Simulation summary

HSE06 gives GaAlN2 (space group Pna21) a calculated E_gap of 4.44 eV.

r2SCAN+U predicts that CuMg14CdO16 (space group Pmmm) has a calculated E_gap of 1.75 eV.

r²SCAN predicts that Mo3Al2Si4 (space group C222) has a calculated E_gap of 0.00 eV.

r2SCAN+rVV10 predicts that BaSrMgP2 (space group Cmc21) has a calculated E_gap of 1.43 eV.

r²SCAN gives PrCrB4 (space group Pbam) (remark: 4f levels left out) a calculated E_gap of 0.00 eV.

HSE06 predicts that Ga2Sn2Se5 (space group Pna21) has a calculated E_gap of 1.96 eV.

HSE06 gives Ca2HgCdS4 (space group I-42m) a calculated E_gap of 2.58 eV.

HSE06 predicts that CdIn2GeN4 (space group Pmn21) has a calculated E_gap of 1.42 eV.